DFT results

HSE06 gives CaAg3Si2 [Cmmm] (remark: without LO-TO splitting) a maximum zone-center phonon frequency (no LO-TO splitting) of 284 1/cm.
Stillinger-Weber (force field) gives Cd₄ZnSeTe₄ [I4̄m2, No. 119] (-2.25% biaxial strain in the (001) plane) a frequency of the lowest Γ-point optical mode (negative values denote imaginary frequencies) of 40.62 1/cm.
GFN1-xTB (tight binding) gives Sn2GeSi5 [P3m1] (+1.6% biaxial strain in the (0001) plane) a strain energy per atom of 4.552 meV/atom and an avg. in-plane stress (+ = tension) of 1.853 GPa.
PBEsol gives ZrRu₃B [Pm3̄m, No. 221] a D(E) averaged from about 0.2 eV below to about 0.2 eV above EF of 0.539 states/eV per atom, a shear modulus (VRH average) of 152.7 GPa, an aggregate Young's modulus Y (VRH) of 382.4 GPa, a C11 of 509.8 GPa, a C12 of 131.2 GPa and a C44 of 132.2 GPa.
vdW-DF gives Pb4CdSTe4 [R-3m] a calculated Eg (direct) of 0.808 eV.
PBEsol gives Cs2Cd3Zr2S8 [P-1] a compression modulus of 17 GPa.
PBEsol predicts that MgSn₂Te₃ [P3̄m1, No. 164] has a D(E) averaged from about 0.2 eV below to about 0.2 eV above EF of 0.024 states/eV per atom, a shear modulus (VRH average) of 25.50 GPa, an aggregate Young's modulus Y (VRH) of 65.06 GPa, a C11 of 81.42 GPa, a C12 of 27.22 GPa and a C13 of 37.35 GPa.
MACE-MPA-0 (machine-learned potential) predicts that TiCo₂In [Fm3̄m, No. 225] (remark: without LO-TO splitting) has a maximum zone-center phonon frequency (no LO-TO splitting) of 217 1/cm.
HSE06 gives ZnRh₂Ga [Fm3̄m, No. 225] (remark: without LO-TO splitting) a maximum zone-center phonon frequency (no LO-TO splitting) of 220 1/cm.
PBEsol gives MgCdSi₂Sb₂P₂ [C2, No. 5] an effective mass of electrons of 0.18 mₑ.
PBEsol predicts that Zr₄AgAl₃ [I4/mmm, No. 139] has a ρ(300 K) of 32.5 uOhm cm.
CHGNet 0.3.0 (machine-learned potential) gives B20 PtAl [P213] (+1.6% biaxial strain in the (111) plane, other dimensions held) a strain energy per atom of 8.798 meV/atom and an avg. in-plane stress (+ = tension) of 5.677 GPa.
PBEsol gives NbMoCuAl₅ [Pmm2, No. 25] a volume of 14.8 Å^3/atom.
PBEsol+U gives LaOBr [P4/nmm] a frequency of the lowest Γ-point optical mode (negative values denote imaginary frequencies) of 93.09 1/cm.
rVV10 gives alpha-SnO [P4/nmm, No. 129] (-3% uniaxial strain along [110], other dimensions held) (remark: without LO-TO splitting) a maximum zone-center phonon frequency (no LO-TO splitting) of 480 1/cm.
HISS gives MgZn₂In₂O₆ [R3m, No. 160] (+1% biaxial strain in the (11-20) plane) a calculated Eg (direct) of 3.486 eV.